- Cr2VO5 [C2/c]: r²SCAN+U mass per unit volume 4.87 g/cm3, energy above the convex hull of competing phases 32 meV atom⁻¹
- AgAl3O5 [Cm]: r2SCAN mass per unit volume 4.93 g/cm3, energy above the convex hull of competing phases 47 meV atom⁻¹, E_coh per atom 5.85 eV per atom
- (10-14) MgB2N2 surface [R-3m]: r2SCAN ionization energy 2.30 eV
- CaTiC [P4/nmm]: r2SCAN maximum magnetic moment on an individual atom 0.16 μ_B, spontaneous magnetization 0.00 T, absolute spin polarisation at the Fermi level 0.00 %, FM stabilisation energy against the most favourable competing order -31 meV per magnetic atom
- MgPdTe [F-43m]: r²SCAN+rVV10 cell volume per atom 21.2 Å^3/atom
- BaW2O7 [I4/mmm]: r2SCAN magnetic moment 0.00 μB/atom
- MgVMo3N6 [P-6c2], (11-22) surface: r2SCAN WF 4.46 eV
- Rb2NiAs2 [Cmcm]: r2SCAN mass per unit volume 4.34 g/cm3, energy above the convex hull of competing phases -27 meV atom⁻¹, E_coh per atom 2.89 eV per atom
- AlHfBO5 [P212121]: r2SCAN calculated smallest direct band-gap energy E_g,dir 4.80 eV
- MnScF6 [C2/c]: r²SCAN+U E(lowest non-altermagnetic order) − E(lowest altermagnetic order) -7.0 meV per magnetic atom
- TiBN2 [C2/c]: r2SCAN (remark: the magnetic order is undecided) maximum magnetic moment on an individual atom 0.66 μ_B, spontaneous magnetization 0.30 T, absolute spin polarisation at the Fermi level 52 %, FM stabilisation energy against the most favourable competing order 1 meV per magnetic atom
- WMo2N6 [P1]: r2SCAN cell volume per atom 14.2 Å^3/atom
- MnSnVO6 [Pca21]: r²SCAN+U+rVV10 cell volume per atom 10.5 Å^3/atom
- MnCoGe2 [C2/m]: r2SCAN magnetic moment 0.00 μB/atom
- Cs2CeF6 [C2/c]: r²SCAN+rVV10 cell volume per atom 18.9 Å^3/atom
- Al2V3S6 [P-31c]: r2SCAN compression modulus 93 GPa